Simulation summary

ωB97M-V//ωB97X-D3(BJ) run on gas-phase release of a singly charged fluorine cation from TiF(NH2)⁺ to form Ti(NH2) (remark: not checked against measurements) finished: dissociation energy at 0 K = 16.91 eV
r²SCAN+rVV10 run on α-cristobalite SiO2(101) with 4.9 ≡Si-OH per nm² (one OH per surface Si bearing it), etch step (*NH)(*O)2SiF + HF(g) + HF(g) → (*O)2SiF2···*NH2 + HF(g) (HF adding across the Si-N back bond, with a second HF as the proton's relay; NH in place of one of the site's O neighbours), surface area of 1.63 nm² per cell (remark: this method missed its lab check on barriers) finished: intrinsic barrier from the adsorbed state = 0.52 eV, ΔETS (relative to the separated reactants) = -0.58 eV, reverse activation barrier relative to the adsorbed products = 0.33 eV
r²SCAN+rVV10 run on La-doped wurtzite Al0.67Sc0.33N with La on 8.33% of cation sites, (0001) thin film under +3% biaxial strain, one quasirandom Al28Sc16La4N48 supercell finished: mean Born effective charge of N, ⊥ c = -2.89 e, mean BEC of N along c = -3.10 e
r2SCAN meta-GGA run on O interstitial in amorphous InGaZnO4 (cooling rate 3 K/ps), at a site where it rests at charge 0 as a peroxide ion, with O bonded to Zn at 2.08 Å, Ga at 2.20 Å, Zn at 2.21 Å, and O bonded to Ga at 1.93 Å, In at 2.20 Å (remark: a learned potential made the glass; not checked against measurements, and a related check on crystals missed; the RPA puts such levels lower in energy; one site in one model) finished: transition level ε(0/2−) measured down from the CBM = 0.59 eV
r²SCAN+rVV10//rev-vdW-DF2 run on NH3 on Ir(111) in the presence of preadsorbed acac (1.9 ligands/nm²), 1.61 nm² cell, acac: acetylacetonate (remark: the same calculation in rev-vdW-DF2 missed its lab check on clean surfaces) finished: binding energy to the surface (negative if bound) = -1.60 eV
B2GP-PLYP-D3(BJ)//ωB97X-D3(BJ) run on loss of Cl⁻ from WOCl4 on gas-phase electron attachment to leave neutral WOCl3 (remark: not checked against measurements) finished: thermochemical threshold Eth(0 K) = -0.48 eV
optB88-vdW on rev-vdW-DF2 geometries run on bare Mo(110), ordered monolayer of the carboxylic acid C19H38O2 (R-COOH → RCOO* + ½ H2, R = octadecyl), 4.77 molecules per nm², 1 per cell (remark: this kind of calculation missed its lab check; such changes were mostly too negative; noisy by about 0.05 eV; a carboxylate has bent over, and binds through its carbon too) finished: Φ_coated − Φ_uncoated = -0.83 eV
transition-state theory on optB88-vdW//r²SCAN+rVV10 run on clean W(110), (cyclopentadienyl)tris(dimethylamido)hafnium adsorbed on a full inhibitor layer of trimethoxy(propyl)silane (bound by Si(nPr)(OMe)3 → SiC5H13O2* + CH2O* + ½ H2; 2.0 per nm²), A = 1.48 nm² per cell (remark: not checked against measurements; with estimated vibrations) finished: Arrhenius parameter Ea of molecular desorption at 250 °C = 1.05 eV, log10 of the rate coefficient for molecular desorption in s⁻¹ at 150 °C = 6.6, log10 of the rate coefficient for molecular desorption in s⁻¹ at 250 °C = 9.0, log10 of the rate coefficient for molecular desorption in s⁻¹ at 350 °C = 10.6
PBE0-D3(BJ)//ωB97X-D3(BJ) run on gas-phase dissociative ionization e⁻ + Ta(O)H(OiPr)2 → TaH(OiPr)2⁺ + O + 2 e⁻ (remark: not checked against measurements) finished: thermochemical threshold Eth(0 K) = 14.12 eV
r²SCAN + Landauer transport run on Mo on the Co site at the Σ11 (113)[1-10] symmetric tilt grain boundary of fluorite-structured CoSi2, solute coverage of 1.07 nm⁻² (remark: this method missed its lab check on pure metals' clean boundaries; may not be converged) finished: additional specific resistance due to the solute = -0.13 fΩ m², ASR (area-specific resistance) = 1.85 fΩ m², electron reflection coefficient R (mean) = 59.8 %, Landauer conductance divided by cross-sectional area = 0.3225 ×10¹⁵ S/m²
LAK on r²SCAN geometries run on amorphous In-Ga-Zn oxide (In:Ga:Zn = 5:1:3), O atom (neighbours In at 2.04 Å (which has 5 O), In at 2.04 Å (5 O), In at 2.13 Å (6 O); 2.35 Å from the defect) at an O vacancy (charge +2; the missing O was bonded to 3 In and 1 Zn; nearest metals In at 2.3 Å, In at 2.7 Å, Zn at 2.7 Å, In at 2.8 Å and In at 3.4 Å) (remark: such values missed their lab check; a learned potential made the glass; includes a lasting rearrangement of the glass) finished: ¹⁷O C_Q = 5.27 MHz, electric-field-gradient (EFG) asymmetry η = 0.14
r2SCAN meta-GGA run on cubic NiAl in Pm-3m, Ag diffusing by the vacancy mechanism, replacing nickel, with a nickel-site vacancy as its partner finished: silver Bader net charge in the minimum-energy state = -1.63 e, Ag magnetic moment in the lowest-energy configuration = 0.0 Bohr magnetons, defect-induced volume change upon relaxation, lowest-energy state = 5.1 Å3, d_min(Ag-Al) in the lowest-energy configuration = 2.57 angstrom, d_min(Ag-Ni) in the lowest-energy configuration = 2.85 angstrom
ωB97M-V//ωB97X-D3(BJ) run on gaseous RhHF2⁺, quartet, cation of: difluorohydridorhodium finished: E_elec(S = 1/2) − E_elec(S = 3/2) = 0.35 eV
HSE06 hybrid DFT run on corundum-type Ga2O3, W substituting for Ga finished: r_min(W–O), charge state q = +3 = 1.82 angstrom, W off-site displacement, q = +3 = 0.06 angstrom, r_min(W–O), charge state q = +2 = 1.82 angstrom, W off-site displacement, q = +2 = 0.07 angstrom, r_min(W–O), charge state q = +1 = 1.97 angstrom, W off-site displacement, q = +1 = 0.07 angstrom
ωB97M-V//ωB97X-D3(BJ) run on electron-impact ion-pair formation from gas-phase BH2(SiH3) giving BH(SiH3)⁺ and H⁻ (remark: not checked against measurements) finished: thermochemical threshold Eth(0 K) = 11.02 eV
transition-state theory on optB88-vdW//r²SCAN+rVV10 run on pristine TiN(100), reaction triazole → C2H2N3* + H* (by N-H scission, with the H going to the surface's N; triazole = 1,2,4-triazole), 1.16 nm² supercell, gas pressure 10 Pa (remark: r2SCAN+rVV10 missed its lab check on sticking probabilities; the product can fall back, so it assumes a further step that takes 1 s) finished: log10 of the net turnover frequency in s⁻¹ at 150 °C, neglecting competing reactions = 1.2, log10 of the net turnover frequency in s⁻¹ at 250 °C, neglecting competing reactions = -1.4, log10 of the net turnover frequency in s⁻¹ at 350 °C, neglecting competing reactions = -3.3, log10 of the net turnover frequency in s⁻¹ at 450 °C, neglecting competing reactions = -4.6
RPBE//r²SCAN+rVV10 run on otherwise adsorbate-free Si(001)-(2×1), reaction H* + H* → H2(g) (recombinative desorption) at neighbouring atoms of two dimers in one row (Si-H and Sn-H), A = 2.36 nm² per surface cell (remark: not checked against measurements; a state with two lone dangling bonds may have a lower, spin-polarized form; includes a rearrangement after desorption) finished: desorption energy E_des (gaseous product) = -0.30 eV
r²SCAN+rVV10 run on coincidence interface of tetragonal MoSi2(110) with N-terminated wurtzite AlN(000-1), 4:9 heterointerface supercell, azimuthal angle 0.1°, misfit strain of -2.8% and -3.1% accommodated in AlN (remark: the same calculation in r2SCAN missed its lab check; an idealized interface; a lower structure may exist) finished: Wad = 4.41 J m⁻², W_sep, each face keeping its interfacial atoms = 5.44 J m⁻²
RPBE//rev-vdW-DF2 run on the reaction SiH4* + Cl* → SiH3* + HCl* on Si-terminated C54-TiSi2(111) precovered with 10.3 Cl per nm², 1.36 nm² cell (remark: the surface itself rearranges; the layer rearranges into a lower form than its reference; the layer has a lower arrangement that the search missed; the layer rearranges into a higher form than its reference, and a lower one may exist; may include a further rebuilding of the surface; a lower path may have been missed; only an estimate, as no saddle converged) finished: activation barrier from reactants adsorbed at infinite separation = 2.72 eV
r²SCAN + Boltzmann transport run on fcc rhodium (100) surface with 7.8 hydrogen atoms per square nanometer, deposited at random sites and annealed, sample-averaged (N = 2), 116 Å² surface area per cell (remark: this method missed its lab check) finished: non-specularity 1 − p of electron scattering (0 if specular) = 0.475, slope of film resistivity versus inverse thickness per surface, thick-film limit = 3.17 μΩ cm nm
HISS run on Mg on In's site with added H near the interface of amorphous Al2O3 on amorphous In3GaZn2O8, 2.4 Å into the amorphous In3GaZn2O8 from interface 1 (remark: one site in one model; one charge is only metastable; the same calculation in HSE06 missed its lab check) finished: E(0/-2) − EV, with EV of amorphous In3GaZn2O8 = 4.49 eV
ωB97M-V//ωB97X-D3(BJ) run on gas-phase dissociative electron attachment e⁻ + WF6(NHMe2) → WF6⁻ + HNMe2 (remark: not checked against measurements) finished: thermochemical threshold Eth(0 K) = -2.52 eV
DFT-LDA run on rutile TiO2 with 2 Ca for Ti and 2 O vacancies in 8 formula units, lowest arrangement found, stress-free, space group Amm2, the ideal rutile cell's axes a ≤ b (remark: not checked against measurements; the rutile cell is probably only metastable; the rutile cell is partly reconstructed; its symmetry isn't settled; undoped rutile TiO2 comes out much too soft; includes local shifts around the defects) finished: average Ti polar off-centering along a = 0.006 angstrom, average Ti polar off-centering along b = 0.006 angstrom, polar displacement parallel to c averaged over titanium sites = 0.000 angstrom, ionic dipole moment per unit volume from formal charges = 7.5 μC/cm²
rev-vdW-DF2 run on NH on S's site in free-standing monolayer 2H-MoS2 finished: ground-state charge for electron chemical potential at midgap = 0.00 e
r²SCAN on HSE06 geometries run on bixbyite In2O3 in Ia-3, F on O's site next to interstitial F, charge +1, spin 1/2, about C1 symmetry, nucleus: F with 3 In at 2.16 to 2.31 Å, 1 O at 2.39 Å and 1 F at 2.41 Å, part of the defect, 2.39 Å from the atom with the most spin (remark: in a test radical the isotropic part was over 25% off the all-electron value) finished: isotropic ¹⁹F hyperfine coupling constant = 24.8 MHz, ¹⁹F axial hyperfine parameter (A∥ − a_iso)/2 = 68.0 MHz
scalar-relativistic r²SCAN run on an isolated pair of neutral Ne and Rh atoms, lowest electronic state found, relative to the separate atoms (remark: not checked against measurements) finished: interaction energy at a separation of 1.8 Å = 2.006 eV, interaction energy at a separation of 2 Å = 0.941 eV, interaction energy at a separation of 2.2 Å = 0.405 eV, interaction energy at a separation of 2.4 Å = 0.178 eV, interaction energy at a separation of 2.6 Å = 0.076 eV, interaction energy at a separation of 2.8 Å = 0.029 eV
PBEsol ΔSCF on r²SCAN geometries run on monoclinic ZrO2 in P21/c, C on O's site next to Si on Zr's site, charge +2, on the O site with 3 Zr at 2.05 to 2.16 Å, atom: Si with 4 O at 1.72 to 1.86 Å and 1 C at 1.85 Å, part of the defect (remark: such values missed their lab check; the frozen core may make Si's shifts 10 to 20% too large) finished: Si 2p binding energy minus that of silicon substituting for zirconium in charge state 0 = -0.28 eV
PBE0-D3(BJ) run on gas-phase reaction PtF6 → PtF5 + F (remark: not checked against measurements; the functionals disagree widely; spin-orbit coupling is treated only roughly) finished: bond dissociation enthalpy (BDE) at 298 K = 210.2 kJ/mol, ΔS_rxn at 298 K and 1 bar = 170 J/(mol K)
a collision-limit estimate on r²SCAN-D4//PBE0-D3(BJ) run on gas-phase reaction AlMe2(NCO) → AlMe2 + NCO (remark: not checked against measurements) finished: common logarithm of an upper bound on the high-pressure-limit rate constant in s⁻¹ at 200 °C = -38.2, common logarithm of an upper bound on the high-pressure-limit rate constant in s⁻¹ at 300 °C = -28.3, common logarithm of an upper bound on the high-pressure-limit rate constant in s⁻¹ at 400 °C = -21.4
r2SCAN meta-GGA run on tellurium impurity at the CSL Σ5 (210)[001] symmetric tilt boundary in fcc silver, area per solute atom of 0.75 nm² (remark: this method missed its lab check) finished: impurity segregation energy from substitutional solution in bulk silver, energetically most favourable site (negative if bound) = -0.62 eV
DD-RSH-CAM run on ScAl7N8 in Cm, interstitial W, an ordered alloy (remark: a lower state may be missing; a further charge may be stable; this method missed its lab check) finished: most positive thermodynamically stable charge state = 6 e, lowest stable defect charge state = 0.00 e
HSE06-D3(BJ)//r²SCAN+rVV10 run on Ge(001)-(2×1)-H surface, reaction H* + H* → H2(g) (recombinative desorption; both atoms leave one Ge atom) with both atoms from the first of two neighbouring top atoms that aren't dimerised (GeH-H and SnH-H), A = 2.56 nm² per surface cell (remark: r2SCAN+rVV10 missed its lab check on barriers) finished: Ea = 1.73 eV, Ea,rev (from adsorbed products) = 0.85 eV